Relaxed structures from a DFT study of Cd on B's site at the As core of the 90° Shockley partial in BAs (F-43m)

They can include metastable forms and reference structures, such as a clean host or a free molecule. Learned potentials proposed many of the starting structures, and made any amorphous part.

The defect in the dipole's cell (As288B287Cd, charge -3), relaxed in r2SCAN:
576
Lattice="16.5858 -16.6472 0.0114 18.557 16.6472 -0.0169 0 0 13.5337" pbc="T T T"
As 17.335 -14.208 0.031
B 19.244 -13.501 0.028
As 13.297 -11.43 0.017
As 19.153 -11.433 0.018
B 15.245 -10.734 0.018
B 21.066 -10.717 0.011
As 9.287 -8.667 0.007
As 15.205 -8.652 0.014
As 21.029 -8.67 0.008
B 17.159 -7.969 0.013
As 17.171 -5.894 0.013
B 24.894 -5.334 0.005
B 7.255 -5.167 0.008
B 13.263 -5.169 0.008
B 19.127 -5.215 0.01
As 24.886 -3.322 0.007
As 30.611 -3.193 0.015
As 7.188 -3.077 0.004
As 13.338 -3.084 0.01
As 19.203 -3.14 0.014
B 21.159 -2.468 0.013
B 3.213 -2.43 0.029
B 15.35 -2.415 0.011
As 21.33 -0.384 0.018
As 32.32 -0.361 0.017
As 15.57 -0.341 0.024
B 23.283 0.234 0.043
B 17.553 0.346 0.01
B 30.349 0.316 0.044
As 23.759 2.314 0.007
As 17.798 2.419 0.011
As 30 2.405 0.018
As 6.495 2.486 0.008
As 12.066 2.554 0.023
B 19.792 3.108 0.011
B 31.944 3.135 0.008
B 14.003 3.178 0.009
As 14.079 5.229 0.005
As 19.897 5.185 0.007
B 16.023 5.905 0.005
B 21.883 5.864 0.008
B 27.857 5.866 -0.007
As 16.052 7.966 0.004
As 21.91 7.954 0.004
B 12.184 8.655 0.003
B 17.994 8.661 0.003
B 23.877 8.656 0.002
As 12.165 10.702 0.007
As 17.971 10.733 0.004
As 23.857 10.752 0.001
B 14.089 11.398 -0.003
B 19.911 11.431 0.004
As 19.834 13.508 0.008
B 15.921 14.192 0.006
As 3 -0.339 0.078
B 1.009 0.352 0.053
B 6.745 0.392 0.081
B 11.604 0.571 0.298
B 9.952 0.566 0.993
As 9.331 2.541 1.526
B 10.28 -5.12 1.649
As 10.302 -3.003 1.591
B 7.364 5.963 1.642
As 14.411 -14.211 1.717
B 16.336 -13.503 1.719
As 16.238 -11.432 1.711
As 22.042 -11.403 1.694
B 12.298 -10.717 1.707
B 18.17 -10.74 1.709
As 18.129 -8.672 1.705
As 23.928 -8.656 1.675
As 12.261 -8.633 1.699
B 8.294 -7.958 1.704
B 20.063 -7.985 1.701
B 25.873 -8.006 1.69
B 14.225 -7.946 1.707
As 25.859 -5.979 1.695
As 14.234 -5.862 1.708
As 20.069 -5.929 1.702
As 8.29 -5.835 1.695
B 22.003 -5.266 1.694
B 16.209 -5.19 1.708
B 27.763 -5.234 1.699
As 22.062 -3.216 1.699
As 27.712 -3.155 1.7
As 4.241 -3.103 1.721
As 16.285 -3.113 1.713
B 23.98 -2.576 1.699
B 29.654 -2.516 1.703
B 6.198 -2.365 1.732
B 12.384 -2.351 1.684
B 18.266 -2.433 1.709
As 24.158 -0.545 1.701
As 29.446 -0.476 1.705
As 18.447 -0.356 1.717
Cd 26.903 0.218 1.7
B 20.421 0.328 1.708
B 33.237 0.348 1.709
B 14.692 0.364 1.729
As 14.903 2.44 1.702
As 20.742 2.395 1.702
As 3.645 2.451 1.713
As 26.915 2.641 1.697
B 16.867 3.123 1.704
B 22.794 3.053 1.7
B 28.957 3.142 1.697
B 5.521 3.19 1.691
B 11.181 3.307 1.683
As 22.869 5.149 1.696
As 16.969 5.196 1.697
As 28.9 5.214 1.692
As 11.207 5.311 1.688
B 24.87 5.828 1.694
B 13.143 5.94 1.691
B 18.933 5.887 1.697
As 13.155 7.979 1.69
As 18.967 7.964 1.695
As 24.881 7.951 1.691
B 15.087 8.665 1.692
B 20.927 8.659 1.695
As 15.062 10.722 1.692
As 20.908 10.743 1.696
B 16.986 11.426 1.693
B 22.862 11.457 1.695
As 16.907 13.497 1.694
B 18.824 14.201 1.697
As 18.619 16.293 1.707
As 12.728 -0.282 1.768
B 3.973 0.373 1.778
As 6.038 -0.267 1.873
As 9.847 -0.236 3.03
B 8.353 3.276 3.249
B 9.403 -2.296 3.292
As 8.334 5.296 3.311
As 17.334 -14.207 3.412
B 19.243 -13.497 3.411
As 13.298 -11.432 3.4
As 19.152 -11.432 3.401
B 15.246 -10.736 3.403
B 21.07 -10.73 3.393
As 9.285 -8.667 3.398
As 15.206 -8.656 3.398
As 21.031 -8.677 3.39
B 17.16 -7.971 3.397
B 22.961 -7.996 3.376
B 11.257 -7.938 3.387
As 22.954 -5.962 3.384
As 17.173 -5.896 3.397
As 11.257 -5.825 3.371
B 24.895 -5.336 3.386
B 13.251 -5.154 3.401
B 19.129 -5.214 3.394
B 7.308 -5.108 3.397
As 24.886 -3.323 3.39
As 30.613 -3.192 3.393
As 13.305 -3.06 3.411
As 19.206 -3.14 3.396
As 7.295 -2.972 3.394
B 21.161 -2.468 3.389
B 3.194 -2.434 3.404
B 15.332 -2.407 3.41
As 21.334 -0.384 3.391
As 32.324 -0.36 3.401
As 2.972 -0.342 3.423
B 23.286 0.234 3.361
B 17.54 0.348 3.428
B 30.351 0.316 3.366
B 0.995 0.353 3.406
B 11.79 0.397 3.444
As 23.76 2.313 3.391
As 17.798 2.421 3.399
As 30 2.405 3.38
As 12.029 2.482 3.371
As 6.473 2.554 3.397
B 25.871 3.045 3.425
B 13.98 3.142 3.39
B 19.794 3.109 3.392
B 31.944 3.133 3.389
As 14.067 5.208 3.381
As 19.9 5.189 3.388
As 25.85 5.15 3.427
B 16.016 5.892 3.387
B 21.888 5.87 3.384
B 27.858 5.866 3.391
B 10.254 5.969 3.372
As 10.25 7.992 3.378
As 16.046 7.959 3.383
As 21.918 7.965 3.383
B 12.186 8.661 3.371
B 17.99 8.656 3.385
B 23.893 8.674 3.382
As 12.167 10.706 3.37
As 17.967 10.729 3.384
As 23.885 10.785 3.381
B 14.091 11.4 3.385
B 19.905 11.427 3.385
As 19.824 13.503 3.386
B 15.924 14.193 3.384
B 26.773 -2.603 3.51
As 15.541 -0.334 3.451
B 6.929 0.56 3.698
As 26.404 -0.645 3.958
B 8.572 0.557 4.405
As 9.192 2.521 4.927
As 10.289 -3.002 5.043
As 24.186 -0.601 4.981
B 7.371 5.948 5.029
As 14.406 -14.217 5.104
B 16.334 -13.508 5.104
As 16.238 -11.434 5.097
As 22.039 -11.395 5.092
B 12.289 -10.743 5.09
B 18.172 -10.74 5.094
As 18.131 -8.67 5.09
As 23.934 -8.662 5.062
As 12.255 -8.65 5.08
B 8.291 -7.957 5.089
B 14.221 -7.957 5.088
B 20.067 -7.982 5.084
B 25.871 -7.996 5.08
As 25.867 -5.97 5.085
As 14.235 -5.871 5.087
As 20.075 -5.924 5.085
As 8.289 -5.839 5.087
B 22.012 -5.26 5.078
B 27.809 -5.327 5.096
B 16.213 -5.195 5.089
B 10.273 -5.119 5.068
As 27.789 -3.306 5.109
As 22.054 -3.214 5.082
As 4.221 -3.122 5.087
As 16.297 -3.119 5.093
B 23.981 -2.615 5.078
B 29.647 -2.502 5.08
B 6.155 -2.369 5.084
B 18.28 -2.432 5.091
B 12.334 -2.345 5.124
As 18.483 -0.357 5.105
As 29.491 -0.4 5.064
B 20.457 0.33 5.09
B 33.252 0.344 5.094
B 3.849 0.369 5.127
As 27.007 2.34 5.112
As 14.888 2.439 5.093
As 20.746 2.402 5.081
As 3.64 2.457 5.093
B 16.863 3.12 5.088
B 22.781 3.072 5.064
B 28.972 3.09 5.091
B 5.524 3.209 5.093
B 11.131 3.178 5.058
As 11.178 5.236 5.058
As 16.967 5.195 5.081
As 22.862 5.166 5.076
As 28.888 5.178 5.078
B 13.123 5.905 5.067
B 18.933 5.883 5.08
B 24.852 5.88 5.087
As 13.144 7.956 5.063
As 18.966 7.961 5.077
As 24.871 7.977 5.082
B 15.083 8.646 5.072
B 20.925 8.652 5.077
As 15.063 10.704 5.07
As 20.903 10.736 5.075
B 16.986 11.421 5.075
B 22.854 11.444 5.073
As 16.912 13.495 5.075
B 18.831 14.2 5.08
As 18.645 16.295 5.093
As 5.8 -0.287 5.175
As 12.495 -0.257 5.246
B 14.575 0.372 5.154
B 27.532 0.29 5.26
As 8.676 -0.266 6.408
B 9.132 -2.326 6.667
B 23.456 0.281 6.744
As 23.765 2.353 6.739
B 25.842 3.021 6.747
B 8.349 3.254 6.661
As 8.324 5.279 6.715
B 10.251 5.944 6.748
As 17.339 -14.207 6.798
B 19.247 -13.498 6.795
As 13.291 -11.446 6.786
As 19.157 -11.428 6.786
B 15.241 -10.739 6.788
B 21.072 -10.709 6.779
As 9.284 -8.677 6.781
As 15.204 -8.657 6.783
As 21.039 -8.658 6.775
B 11.257 -7.959 6.768
B 17.16 -7.968 6.782
B 22.972 -7.975 6.758
As 11.269 -5.852 6.752
As 17.175 -5.892 6.783
As 22.979 -5.931 6.766
B 24.921 -5.281 6.776
B 7.254 -5.165 6.777
B 13.26 -5.173 6.777
B 19.137 -5.208 6.779
As 24.952 -3.238 6.775
As 30.628 -3.205 6.765
As 7.187 -3.076 6.771
As 13.338 -3.086 6.779
As 19.217 -3.133 6.784
B 26.885 -2.607 6.796
B 21.184 -2.459 6.776
B 3.212 -2.429 6.795
B 15.35 -2.415 6.782
As 21.422 -0.385 6.752
As 32.33 -0.371 6.786
As 3 -0.338 6.843
As 15.576 -0.341 6.801
B 17.566 0.346 6.79
B 30.369 0.288 6.78
B 1.01 0.352 6.818
B 6.744 0.392 6.847
As 17.804 2.419 6.781
As 30.002 2.364 6.783
As 6.495 2.485 6.775
As 12.066 2.553 6.79
B 19.801 3.105 6.777
B 31.942 3.122 6.784
B 14.002 3.179 6.774
As 25.853 5.137 6.756
As 14.079 5.23 6.767
As 19.898 5.184 6.774
B 27.848 5.846 6.766
B 16.023 5.905 6.77
B 21.884 5.861 6.772
As 10.251 7.973 6.753
As 16.051 7.967 6.767
As 21.909 7.954 6.771
B 12.197 8.62 6.761
B 17.994 8.661 6.768
B 23.874 8.664 6.772
As 12.188 10.649 6.762
As 17.971 10.733 6.767
As 23.854 10.756 6.769
B 14.098 11.384 6.758
B 19.911 11.431 6.769
As 19.834 13.507 6.773
B 15.934 14.184 6.767
As 27.218 -0.604 6.984
B 11.601 0.57 7.064
B 9.95 0.566 7.76
As 9.33 2.539 8.293
As 23.931 -8.656 8.442
B 10.278 -5.12 8.416
As 10.3 -3.004 8.358
B 11.18 3.305 8.45
B 7.364 5.962 8.408
As 14.419 -14.218 8.484
B 16.342 -13.503 8.486
As 16.242 -11.43 8.478
As 22.043 -11.402 8.461
B 12.261 -10.783 8.474
B 18.176 -10.733 8.476
As 12.238 -8.671 8.466
As 18.139 -8.661 8.472
B 8.292 -7.958 8.471
B 14.211 -7.968 8.474
B 20.079 -7.965 8.468
B 25.87 -8.008 8.457
As 25.867 -5.98 8.462
As 14.227 -5.874 8.475
As 20.095 -5.901 8.469
As 8.288 -5.835 8.462
B 27.809 -5.36 8.466
B 16.208 -5.195 8.475
B 22.045 -5.222 8.461
As 27.803 -3.351 8.467
As 22.117 -3.154 8.466
As 4.239 -3.101 8.488
As 16.29 -3.114 8.48
B 29.687 -2.578 8.47
B 24.074 -2.498 8.466
B 6.196 -2.364 8.498
B 12.382 -2.351 8.451
B 18.278 -2.432 8.475
As 29.439 -0.541 8.473
As 18.498 -0.358 8.484
As 24.296 -0.423 8.468
As 12.726 -0.281 8.535
B 20.521 0.327 8.475
B 26.227 0.271 8.467
B 33.244 0.341 8.476
B 3.972 0.373 8.545
B 14.689 0.366 8.495
As 26.753 2.308 8.464
As 14.903 2.443 8.469
As 20.765 2.399 8.469
As 3.646 2.451 8.479
B 28.887 2.966 8.465
B 16.869 3.125 8.471
B 22.806 3.055 8.466
B 5.521 3.191 8.458
As 28.837 5.111 8.459
As 16.968 5.198 8.464
As 22.871 5.153 8.463
As 11.208 5.306 8.455
B 24.868 5.84 8.461
B 13.147 5.93 8.458
B 18.933 5.887 8.464
As 13.163 7.962 8.457
As 18.965 7.965 8.462
As 24.878 7.959 8.458
B 15.09 8.659 8.459
B 20.926 8.658 8.461
As 15.068 10.716 8.459
As 20.907 10.744 8.463
B 16.991 11.422 8.46
B 22.859 11.461 8.461
As 16.913 13.491 8.461
B 18.827 14.199 8.463
As 18.624 16.292 8.474
As 6.037 -0.266 8.64
As 9.845 -0.236 9.796
As 27.221 -0.602 9.949
B 8.352 3.274 10.015
B 22.973 -7.977 10.14
As 11.255 -5.83 10.135
B 24.921 -5.282 10.15
B 26.886 -2.606 10.138
B 9.401 -2.296 10.058
As 30.003 2.363 10.149
As 12.029 2.482 10.138
B 31.942 3.12 10.147
As 8.333 5.294 10.077
B 10.253 5.964 10.137
As 10.253 7.985 10.144
B 12.199 8.626 10.147
B 23.889 8.683 10.145
As 12.189 10.652 10.148
As 23.882 10.79 10.146
As 17.338 -14.206 10.179
B 19.247 -13.494 10.178
As 13.292 -11.448 10.164
As 19.156 -11.427 10.167
B 15.242 -10.742 10.166
B 21.075 -10.722 10.159
As 9.283 -8.678 10.159
As 15.205 -8.66 10.163
As 21.041 -8.665 10.156
B 17.161 -7.97 10.162
B 11.251 -7.948 10.151
As 17.178 -5.894 10.161
As 22.979 -5.932 10.151
B 13.249 -5.157 10.165
B 19.138 -5.207 10.159
B 7.306 -5.105 10.163
As 24.953 -3.238 10.156
As 30.63 -3.203 10.176
As 13.305 -3.062 10.175
As 19.22 -3.133 10.16
As 7.294 -2.971 10.16
B 21.186 -2.459 10.159
B 3.193 -2.433 10.173
B 15.332 -2.408 10.173
As 21.425 -0.385 10.191
As 32.334 -0.371 10.167
As 2.972 -0.341 10.191
As 15.546 -0.333 10.208
B 17.552 0.348 10.181
B 23.457 0.281 10.192
B 30.372 0.287 10.164
B 0.997 0.353 10.175
B 11.788 0.397 10.21
As 17.804 2.421 10.162
As 23.765 2.353 10.193
As 6.473 2.554 10.163
B 25.843 3.021 10.181
B 13.979 3.143 10.158
B 19.802 3.107 10.159
As 25.853 5.137 10.166
As 14.066 5.209 10.153
As 19.901 5.188 10.154
B 27.848 5.846 10.151
B 16.015 5.893 10.155
B 21.889 5.867 10.154
As 16.046 7.959 10.153
As 21.917 7.965 10.151
B 17.989 8.655 10.154
As 17.966 10.729 10.154
B 14.1 11.386 10.159
B 19.905 11.427 10.154
As 19.823 13.503 10.155
B 15.937 14.185 10.156
B 6.928 0.56 10.465
B 8.571 0.557 11.172
B 27.533 0.291 11.675
As 9.192 2.521 11.694
As 23.934 -8.662 11.826
As 12.255 -8.649 11.844
B 8.291 -7.957 11.849
B 20.067 -7.982 11.849
B 25.871 -7.996 11.839
As 25.867 -5.97 11.843
As 8.289 -5.839 11.849
B 22.012 -5.26 11.844
B 27.809 -5.326 11.837
B 10.273 -5.119 11.832
As 27.789 -3.306 11.826
As 10.288 -3.002 11.808
As 27.007 2.34 11.818
B 28.972 3.091 11.838
B 11.131 3.178 11.826
As 11.178 5.236 11.827
As 16.967 5.195 11.847
As 28.888 5.178 11.839
B 7.371 5.948 11.793
B 13.123 5.904 11.844
B 18.933 5.883 11.847
B 24.852 5.88 11.833
As 13.144 7.956 11.846
As 18.966 7.961 11.845
As 24.871 7.976 11.834
B 15.083 8.646 11.845
B 20.925 8.652 11.844
As 15.063 10.704 11.848
As 20.903 10.736 11.843
B 16.986 11.421 11.847
B 22.854 11.444 11.841
As 14.407 -14.217 11.867
B 16.334 -13.508 11.868
As 16.238 -11.434 11.861
As 22.039 -11.395 11.858
B 12.289 -10.743 11.852
B 18.172 -10.74 11.859
As 18.131 -8.67 11.855
B 14.222 -7.957 11.852
As 14.235 -5.871 11.85
As 20.075 -5.924 11.85
B 16.213 -5.195 11.852
As 22.054 -3.214 11.85
As 4.221 -3.122 11.855
As 16.297 -3.119 11.854
B 23.981 -2.615 11.854
B 29.647 -2.502 11.86
B 6.155 -2.369 11.851
B 18.28 -2.432 11.851
B 12.334 -2.345 11.888
As 18.483 -0.357 11.854
As 29.491 -0.4 11.879
As 5.8 -0.287 11.943
B 20.457 0.33 11.853
B 33.253 0.344 11.865
B 3.849 0.369 11.895
B 14.574 0.371 11.914
As 14.888 2.439 11.858
As 20.746 2.402 11.856
As 3.64 2.457 11.86
B 16.863 3.119 11.852
B 22.78 3.072 11.868
B 5.524 3.209 11.86
As 22.862 5.166 11.85
As 16.912 13.495 11.851
B 18.831 14.2 11.852
As 18.646 16.295 11.862
As 24.184 -0.601 11.954
As 12.495 -0.257 12.009
As 26.402 -0.645 12.975
As 8.677 -0.266 13.176
B 26.773 -2.602 13.424
B 9.133 -2.327 13.433
B 8.349 3.256 13.428
B 22.96 -7.994 13.522
B 11.262 -7.95 13.532
As 22.954 -5.96 13.533
As 11.271 -5.847 13.516
B 25.871 3.045 13.503
As 25.85 5.151 13.495
As 8.324 5.282 13.481
B 10.251 5.949 13.514
As 10.249 7.98 13.518
